When the VNiGe(0 1 0) surface in Pnma, no. 62 (5.4 Å thick) is calculated with DFT (r2SCAN), the mean distance to the closest neighbouring atom is 2.373 Å, the vertical distance between the film's topmost and bottommost nuclei is 3.976 Å and the minimum distance between any two atoms is 2.256 Å. We ran r²SCAN+rVV10 on a sheet of SnO in Pca21 (2 layers) and found that its mean distance to the closest neighbouring atom is 2.105 Å, its out-of-plane distance between the outermost atoms is 8.239 Å and its average interlayer distance d is 5.662 Å. We ran DFT (r2SCAN) on the Ir₂PdSn₄(101̄1) surface in R3̄m, no. 166 (3.6 Å thick) and found that its mean distance to the closest neighbouring atom is 2.597 Å, its vertical distance between the film's topmost and bottommost nuclei is 2.229 Å and its minimum distance between any two atoms is 2.578 Å. When a two-dimensional crystal of Hf₃VS₄Se₄ in Pm, no. 6 (2-layer-thick film) is calculated with r²SCAN+D3(BJ), the mean distance to the closest neighbouring atom is 2.522 Å, the out-of-plane distance between the outermost atoms is 9.186 Å and the average interlayer distance d is 6.022 Å. We ran DFT (r2SCAN) on the (110) surface of Ti4CrN5 in I4/mmm (8.4 Å film) (remark: not the ground state) and found that its mean distance to the closest neighbouring atom is 2.021 Å, its vertical distance between the film's topmost and bottommost nuclei is 6.671 Å and its minimum distance between any two atoms is 1.946 Å. When the (110) surface of beta-PbO2 in P42/mnm (10.6 Å film) is calculated with DFT (r2SCAN), the mean distance to the closest neighbouring atom is 2.134 Å, the vertical distance between the film's topmost and bottommost nuclei is 9.751 Å and the minimum distance between any two atoms is 2.108 Å. We ran DFT (r2SCAN) on the Ti₃Nb(0 1 0) surface in Amm2, no. 38 (7.9 Å thick) and found that its mean distance to the closest neighbouring atom is 2.706 Å, its vertical distance between the film's topmost and bottommost nuclei is 6.053 Å and its minimum distance between any two atoms is 2.655 Å. We ran DFT (r2SCAN) on the (001) surface of rock-salt YSe in Fm-3m (8.5 Å film) and found that its mean distance to the closest neighbouring atom is 2.787 Å, its vertical distance between the film's topmost and bottommost nuclei is 6.201 Å and its minimum distance between any two atoms is 2.674 Å. When a two-dimensional crystal of Nb₃SBr₇ in P3m1, no. 156 (2-layer-thick film) is calculated with r²SCAN+D3(BJ), the mean distance to the closest neighbouring atom is 2.560 Å, the out-of-plane distance between the outermost atoms is 9.807 Å and the average interlayer distance d is 6.372 Å. When the (110) surface of Co2PtNi2 in I4/mmm (5.5 Å film) is calculated with DFT (r2SCAN), the mean distance to the closest neighbouring atom is 2.430 Å, the vertical distance between the film's topmost and bottommost nuclei is 3.885 Å and the minimum distance between any two atoms is 2.387 Å. We ran DFT (PBEsol) on the ZrAuGe₂(1 0 0) surface in P4/nmm, no. 129 (13.6 Å thick) and found that its mean distance to the closest neighbouring atom is 2.687 Å, its vertical distance between the film's topmost and bottommost nuclei is 12.33 Å and its minimum distance between any two atoms is 2.617 Å. When the Sc₂Ti₂Sn₂O(1 0 0) surface in I4/mmm, no. 139 (6.2 Å thick) is calculated with DFT (r2SCAN), the mean distance to the closest neighbouring atom is 2.372 Å, the vertical distance between the film's topmost and bottommost nuclei is 4.436 Å and the minimum distance between any two atoms is 2.010 Å. We ran r²SCAN+D3(BJ) on a two-dimensional crystal of NbW₂MoS₈ in Pm, no. 6 (2-layer-thick film) and found that its mean distance to the closest neighbouring atom is 2.407 Å, its out-of-plane distance between the outermost atoms is 9.201 Å and its average interlayer distance d is 6.060 Å. When the NbW₄Mo(0 1 0) surface in Amm2, no. 38 (4.7 Å thick) is calculated with DFT (r2SCAN), the mean distance to the closest neighbouring atom is 2.524 Å, the vertical distance between the film's topmost and bottommost nuclei is 3.204 Å and the minimum distance between any two atoms is 2.480 Å. We ran hybrid DFT (HSE06) on the HfMnO₄(0 1 0) surface in P2/c, no. 13 (5.1 Å thick) (remark: not the ground state) and found that its mean distance to the closest neighbouring atom is 1.844 Å, its vertical distance between the film's topmost and bottommost nuclei is 4.197 Å and its minimum distance between any two atoms is 1.771 Å. When the Cs₃BAs₂(1 1 0) surface in C2/c, no. 15 (20.2 Å thick) is calculated with hybrid DFT (HSE06), the mean distance to the closest neighbouring atom is 2.678 Å, the vertical distance between the film's topmost and bottommost nuclei is 18.69 Å and the minimum distance between any two atoms is 1.866 Å.